Calculated properties

cadmium fluoride, sheet, parallel-stacked bilayer, F on top of F
functional: HSE06
computed energy gap: 5.65 eV